formula  system  theory  result
transition state in the aqueous oxidation of the Ge-Ge bond of Ge(GeH3)3-GeH3 (a cluster model of germanium) by H2O2 with HF  3 further explicit waters, etchant at 1 mol/L, its parts already together, one-step oxidation; at this point: 2 Ge-O bonds form, Ge-Ge breaks, O-O breaks and H transfer  B3LYP-D4/C-PCM  interatomic distance r(Ge-Ge) for the bond to the departing group 2.582 Å; magnitude of the imaginary frequency ν‡ 706 1/cm; interatomic distance r(Ge-O) for the developing bond 2.601 Å; angle between the incoming and leaving groups at the reaction center 54 degrees
the first transition state in the aqueous oxidation of the Ge-Ge bond of GeH(OH)2-GeH3 (a cluster model of germanium) by H2O2 with HF  3 further explicit waters, etchant at 1 mol/L, its parts already together, multistep oxidation; at this point: Ge-O forms and H transfer  B3LYP-D4/C-PCM  interatomic distance r(Ge-Ge) for the bond to the departing group 2.433 Å; magnitude of the imaginary frequency ν‡ 113 1/cm; interatomic distance r(Ge-O) for the developing bond 2.520 Å; angle between the incoming and leaving groups at the reaction center 75 degrees
transition state 2 in the aqueous-phase scission of the Ge-Ge bond of Ge(GeH$_3$)(OH)F-GeH$_3$, a cluster model of Ge, by the OH⁻ anion  3 further explicit waters, etchant at 1 mol/L, associative path; at this point: Ge-Ge breaks  B3LYP-D4/C-PCM  interatomic distance r(Ge-Ge) for the bond to the departing group 3.537 Å; magnitude of the imaginary frequency ν‡ 41 1/cm
second transition state in the aqueous cleavage of the Ge-Ge bond of GeH(OH)2-GeH3 (a cluster model of germanium) by acid hydrolysis with H3O⁺  3 further explicit waters, etchant at 1 mol/L, direct path with no adduct; at this point: 2 H transfers  B3LYP-D4/C-PCM  interatomic distance r(Ge-Ge) for the bond to the departing group 4.252 Å; magnitude of the imaginary frequency ν‡ 577 1/cm